First-principles data

DFT-PBEsol predicts that LiHg3 (No. 194) has an atomic volume of 20.2 A^3/atom.
DFT (LDA) gives AlBN2 (No. 187) an atomic volume of 11.8 A^3/atom.